Computed values

- AlCl3 adsorbed on Si(100)-(2×1) with one NH2 and one H per dimer, all NH2 on the same side of the row, undissociated, 0.85 molecules/nm²: RPA+rSE@PBEsol//r2SCAN+rVV10 (remark: not checked against measurements; counts from the monomer, though the vapour can be largely dimers) E_ads (negative for stable adsorption) -2.09 eV
- phosphosilicate glass with one P to eight Si (modelled as Si32P4O74), one HCl molecule: transition-state theory on r2SCAN+rVV10 (remark: not checked against measurements; the glass is a bond-switching model; may hold only below about 10^5 Pa; for the intact gas, which may also react with the glass; uncertain by an order of magnitude or more; a real film may be far more permeable; in some cells a lower path may be missing) log10 permeability in mol/(m s Pa) at 25 °C (dilute-gas limit, median of 5 cells) -34.4
- gas-phase dissociative ionization e⁻ + TaF5(SMe2) → TaF5⁺ + Me2S + 2 e⁻: r2SCAN-D4//ωB97X-D3(BJ) (remark: not checked against measurements) thermochemical threshold at 0 K 14.32 eV
- amorphous TiO2 with 4.1 OH per nm², reaction MoCl5 → MoCl4* + Cl* at a full inhibitor layer of acetylacetone (enol) (bound by Hacac + OH* → C5H7O2* + H2O; 2.0 per nm²), 1.46 nm² cell: HSE06-D3(BJ)//r2SCAN+rVV10 (remark: not checked against measurements; in the adsorbed product the ligand only bridges to the surface; one patch of a glass that a learned potential made) reaction energy before product desorption, relative to the separated reactants -1.42 eV
- amorphous In-Ga-Zn oxide (In:Ga:Zn = 1:3:2), O atom (bonded to 1 In, 1 Ga and 2 Zn; 2.96 Å from the defect) at an O vacancy holding one H (charge +1; as H on metal; the missing O was bonded to 1 Ga and 3 Zn; nearest metals Ga at 1.7 Å, Zn at 2.1 Å, Zn at 2.1 Å, Zn at 2.3 Å and Ga at 3.0 Å): LAK on r2SCAN geometries (remark: such values missed their lab check; a learned potential made the glass) C_Q(¹⁷O) -2.84 MHz
- melt-quenched amorphous InGaZnO4 (quench rate 270 K/ps), O atom (bonded to 1 In, 1 Ga and 2 Zn; 3.67 Å from the defect) at an O vacancy (charge 0; the missing O was bonded to 2 In and 1 Ga; nearest metals Ga at 1.6 Å, In at 1.7 Å, In at 2.5 Å, In at 3.5 Å and In at 3.5 Å): LAK on r2SCAN geometries (remark: such values missed their lab check; a learned potential made the glass) C_Q(¹⁷O) -1.83 MHz
- Ta(HI)(NH)I_ad on N-term. ε-TaN(10-11): optB88-vdW//rev-vdW-DF2 (remark: the same calculation in rev-vdW-DF2 missed its lab check) formation energy ΔEf with respect to solid tantalum and gaseous HI, NH3 and H2 -4.39 eV
- Cu (111), bare, reaction [C2HN3]H* + RuO4 → [C2HN3]ORuO2(OH)* at a full inhibitor layer of 1,2,4-triazole (bound by triazole → C2H2N3* + ½ H2; 5.4 per nm²), 1.48 nm² slab cell, gas phase at 10 Pa: transition-state theory on optB88-vdW//r2SCAN+rVV10 (remark: not checked against measurements; from a constrained structure, not a true saddle; with estimated vibrations) log10 of the site-normalised net rate (s⁻¹) at 150 °C, parallel reactions not considered -9.6, log10 of the site-normalised net rate (s⁻¹) at 250 °C, parallel reactions not considered -7.6, log10 of the site-normalised net rate (s⁻¹) at 350 °C, parallel reactions not considered -6.2
- AsGaIn≡As• centre near the interface of Al2O3 on As-terminated In0.5Ga0.5As(001), 1.4 Å into the In0.5Ga0.5As from interface 2, the lower As-terminated (001) face of In0.5Ga0.5As against Al2O3, total charge 0, reaction: among the atoms of As• + HCl, a step that breaks As-H and forms As-H: HSE (remark: one path at one site in one model; a more direct path may be much lower; the dangling bond's spin starts on another atom; not checked against measurements) apparent activation energy relative to the separated neutral dangling bond and gas-phase HCl 0.82 eV
- HfCl4 adsorbed on Ru(0001), with a quarter layer of O in hcp hollows (2×2), coverage 0.99 per nm², intact: r2SCAN+rVV10 (remark: not checked against measurements) E_ads (negative for stable adsorption) -2.81 eV
- x = 1.75 composition of a-SiOₓ modeled by Si40O70, reaction Si-Si + H2O → Si-OH + H-Si of one molecule with one Si-Si bond, at one 2.29 Å bond picked for a low transition state and as typical, with the attacked Si bonded to 3 O and 1 Si, and the leaving Si to 3 O and 1 Si at angles of 100°, 109° and 120° to the bond, in the product: r2SCAN+rVV10 (remark: the glass is a bond-switching model) internuclear distance r(Si–Si), attacked atom to leaving atom 3.02 angstrom, distance between the attacked Si and the O of the molecule 1.66 angstrom, distance of the transferred hydrogen atom from the molecule's oxygen atom 2.23 angstrom, Si···H distance (leaving atom to transferred atom) 1.46 angstrom
- an O vacancy near the interface of amorphous HfO2 on amorphous InGaZnO4, 1.8 Å into the amorphous HfO2 from interface 1, at a site bonded to 3 Hf, Fermi level at the VBM of amorphous InGaZnO4, against O2 molecules: HISS (remark: one site in one model; a lower structure may be missing; not checked against measurements) formation energy, charge state +2 -2.90 eV
- CH3CHCH(ads) → CH2CHCH(ads) + H(ads) on Si-terminated PtSi(011) (axes b < a < c): rev-vdW-DF2 (remark: not checked against measurements) ΔE_rxn (species adsorbed separately) -0.65 eV
- the gas-phase dissociation SiF2(NEtMe) → SiF2 + NEtMe: ωB97M-V//ωB97X-D3(BJ) (remark: not checked against measurements) bond cleavage energy at 0 K 1.82 eV
- interstitial H near the interfaces of the ZrO2/SiO2 stack on Si(001), 1.0 Å into the Si from interface 1, the upper (001) face of Si against SiO2, bonded to 2 Si at charge +1, bonded to 1 Zr at charge -1, Fermi level at the VBM of Si, against H2 molecules: HSE (remark: one site in one model; not checked against measurements) formation energy, charge state +1 0.51 eV
- amorphous Si3N4 with surface densities of 4.3 NH2 and 4.3 NH per nm², reaction Mo(PhEt)2 → Mo(PhEt)* + PhEt (Mo(PhEt)2 = bis(ethylbenzene)molybdenum) at a full inhibitor layer of acetic acid (bound by AcOH + NH2* → C2H3O2* + NH3; 4.3 per nm²), less one molecule per cell,, 1.16 nm² slab cell, gas phase at 10 Pa: transition-state theory on r2SCAN+rVV10 (remark: not checked against measurements; from a constrained structure, not a true saddle; its edge-sharing tetrahedra may be unusually reactive; one patch of a glass that a learned potential made; the slab has a lower form; the true top may be higher; with estimated vibrations) log₁₀ of the Arrhenius prefactor for the surface reaction starting from the adsorbed state, in s⁻¹, at 250 °C 11.1, log10(k/s⁻¹) from the adsorbed state at 250 °C -8.3
- m-ZrO2 (101) slab in vacuum (P21/c, 5 cation layers), no adsorbates: r2SCAN+rVV10 (remark: not checked against measurements) average Bader charge on the cations of cation plane 1, counting inwards from the surface (mean of the two sides) 2.57 e, average Bader charge on the cations of cation plane 2, counting inwards from the surface (mean of the two sides) 2.66 e, average Bader charge on the cations of cation plane 3, counting inwards from the surface (mean of the two sides) 2.66 e
- the gas-phase dissociative ionization e⁻ + Rh(acac)3 → Rh(acac)2⁺ + acac + 2 e⁻, acac: acetylacetonato: ωB97M-V//ωB97X-D3(BJ) (remark: not checked against measurements; a ground state's spin is unsure) thermochemical threshold at 0 K 10.37 eV
- the Σ57 (227)[1-10] symmetric tilt grain boundary in fcc Rh: GGA-PBEsol (remark: not checked against measurements; the cut leaves faces that lie above the crystal's plain ones) work of separation per unit area 5.05 J m⁻²
- α-cristobalite SiO2(101) with 4.9 F per nm², etch step (*O)2SiF2 + H2O(g) → (*O)SiF2(OH) + *OH (H2O breaking the Si-O back bond; once the site has reacted with 1 HF), 1.63 nm² cell: r2SCAN+rVV10 energy of the highest occupied state of the initial slab, referenced to vacuum -9.26 eV, lowest unoccupied level of the slab relative to the vacuum level before reaction -2.27 eV, outward dipole moment of the cell at the TS relative to the unreacted surface -0.04 e Å
- Al3Os2 (I4/mmm, #139), native Al interstitial, Al-Al dumbbell on the Al site, approximately along ⟨010⟩: PBEsol + dilute-defect thermodynamics (remark: not checked against measurements; uses lower magnetic states in which it wasn't relaxed) Arrhenius formation energy at 300 °C at exact stoichiometry 5.13 eV, effective defect formation energy E_f,eff from the local Arrhenius slope of concentration at 300 °C, off-stoichiometric with 0.2 at.% excess Al 4.59 eV, effective defect formation energy E_f,eff from the local Arrhenius slope of concentration at 300 °C, off-stoichiometric with 0.2 at.% excess Os 5.68 eV
- the gas-phase reaction ZrCl3(NEtMe) → ZrCl3(NHMe) + C2H4: transition-state theory on ωB97M-V//PBE0-D3(BJ) (remark: not checked against measurements) log10(k∞/s⁻¹) at 200 °C -21.2, log10(k∞/s⁻¹) at 300 °C -15.1, log10(k∞/s⁻¹) at 400 °C -10.8
- wurtzite Al0.83Sc0.17N containing 16.7 at.% lutetium relative to total cations, zero external stress, random alloy modelled by one Al32Sc8Lu8N48 SQS: r²SCAN (remark: not checked against measurements) lattice constant a 3.291 angstrom, cell length c 5.069 angstrom
- the reaction Al(C2H5)I* → Al(C2H5)* + I* on Al-terminated θ-CuAl2(001): harmonic transition-state theory on r2SCAN+rVV10//rev-vdW-DF2 (remark: the same calculation in rev-vdW-DF2 missed its lab check on barriers; the saddle has no imaginary mode on a rigid slab) log10 of the forward rate constant in s⁻¹ at 200 °C 8.2, log10 of the forward rate constant in s⁻¹ at 300 °C 8.9, log10 of the forward rate constant in s⁻¹ at 400 °C 9.5, log10 of the reverse rate coefficient in s⁻¹ per surface site at 300 °C, for unit coverages of the reacting species 8.3
- process ZrH2F(g) + e⁻ → ZrHF(g) + H⁺(g) + 2e⁻: PBE0-D3(BJ)//ωB97X-D3(BJ) (remark: not checked against measurements) thermochemical threshold at 0 K 16.65 eV
- V_O with 2 added F near the a-HfO2/a-In2O3 interface, 0.0 Å into the a-HfO2 from interface 1: r²SCAN (remark: one site in one model; a lower structure may be missing; includes a wider rearrangement of the stack; not checked against measurements) reaction energy for defect passivation using F2 molecules as source or sink of atoms, Fermi level at the middle of the amorphous In2O3 band gap (exothermic negative) -6.28 eV, passivation energy from 2 HF with H2 as by-product, negative when exothermic, Fermi level mid-gap in amorphous In2O3 -0.65 eV
- isolated neutral H–Xe atom pair, lowest electronic state located, positive if the negative end points away from Xe: scalar-relativistic r2SCAN dipole moment at a separation of 2 Å 0.98 D, dipole moment at a separation of 2.2 Å 0.84 D, dipole moment at a separation of 2.4 Å 0.66 D, dipole moment at a separation of 2.6 Å 0.48 D, dipole moment at a separation of 2.8 Å 0.33 D
- the reaction SiCl2F* → SiClF* + Cl* on Co/Si-terminated CoSi(100): harmonic transition-state theory on r2SCAN+rVV10//rev-vdW-DF2 (remark: the same calculation in rev-vdW-DF2 missed its lab check on barriers; the slab's lower magnetic state isn't used) log10 of the forward rate constant in s⁻¹ at 200 °C 11.6, log10 of the forward rate constant in s⁻¹ at 300 °C 11.8, log10 of the forward rate constant in s⁻¹ at 400 °C 12.0, log10 of the reverse rate coefficient in s⁻¹ per surface site at 300 °C, for unit coverages of the reacting species 12.1
- substitutional Ti at the Mo site 4.6 Å below the Si-terminated (10-11) surface of hexagonal MoSi2: rev-vdW-DF2 (remark: this method missed its lab check on pure metals) substitutional energy of Ti at the Mo site (μ_Ti and μ_Mo from the pure solids) -0.35 eV
- F-43m SiGe host with tin incorporated at 3.12% of the silicon lattice positions (7.3×10²⁰ cm⁻³), ordered alloy supercell, periodic charge-neutral doping, pristine r2SCAN lattice constants, SOC not included: TASK on r2SCAN geometries (remark: not checked against measurements) Ω_cell × rms electron–dopant matrix element Mkk′ for k and k′ 0.57 Å⁻¹ apart at 0.04 eV from the band edge 31 eV Å³
- an O vacancy with added S near the interface of amorphous Al2O3 on amorphous InGa3Zn2O8, 0.7 Å into the amorphous Al2O3 from interface 1: r²SCAN (remark: one site in one model; a lower structure may be missing; includes a wider rearrangement of the stack; an unsure charge correction; its depth differs with its charge; not checked against measurements) detachment energy of sulfur as a free atom, with the charge state staying at +2 3.06 eV, binding energy of S relative to a free S atom (positive if bound), Fermi level at the VBM of amorphous InGa3Zn2O8 3.46 eV, energy required to remove the S atom to a free atom, with the Fermi level at midgap of amorphous InGa3Zn2O8 3.06 eV, Eb(S) at EF = EC of a-InGa3Zn2O8 (vs. free S atom, Eb > 0 means bound) 3.06 eV
- surface-bound SiCl3CH3 on silicon-terminated NiSi2(111): detailed balance with unit sticking on rev-vdW-DF2 (remark: this method missed its lab check on binding energies) log10 k_des(200 °C) in s⁻¹ 12.3, log10 k_des(300 °C) in s⁻¹ 12.9, log10 k_des(400 °C) in s⁻¹ 13.2